| formula | symmetry | functional | remark | E_mix (ref. CuVO3 and CuNbO3, both R-3) [meV atom⁻¹] |
|---|---|---|---|---|
| Cu2NbVO6 | R3 | LDA+U | doubtful: it includes the strain energy of another functional's geometry | 4.168 |